Calculated properties

* Sn$_{2}$SiGe$_{3}$ in Cmc2$_{1}$, orthorhombic: DFT (PBE) mean distance from Sn to its 4 nearest neighbours 2.684 Å
* ordered Sn$_{0.5}$Si$_{0.5}$O$_{2}$ in P2$_{1}$, monoclinic: DFT (PBE) mean distance from Sn to its 4 nearest neighbours 1.974 Å
* SnGeSi$_{4}$O$_{12}$ in C222, orthorhombic: DFT (PBEsol) mean distance from Sn to its 4 nearest neighbours 1.922 Å
* HfSnSi2O8 in P1: DFT (PBE) mean distance from Sn to its 4 nearest neighbours 1.959 Å
* Mg$_{2}$SnSiN$_{4}$ in P2$_{1}$, monoclinic: DFT (r2SCAN) mean distance from Sn to its 4 nearest neighbours 2.055 Å
* Ba$_{2}$SnPbZr$_{4}$O$_{12}$ in Amm2, orthorhombic: DFT (r2SCAN) mean distance from Sn to its 4 nearest neighbours 2.353 Å
* ordered Ge$_{1.5}$Sn$_{1.5}$N$_{4}$ in C2, monoclinic: DFT (PBEsol) mean distance from Sn to its 4 nearest neighbours 2.042 Å